crystal  case  method  remark  ⁶⁷Zn quadrupole coupling constant (C_Q) [MHz]
amorphous In-Zn oxide (In:Zn = 1:5)  Zn atom (bonded to 4 O at 1.84 to 2.07 Å), defect-free, quenched sample 3  HSE06 on r2SCAN geometries  such values missed their lab check; a learned potential made the glass  33.3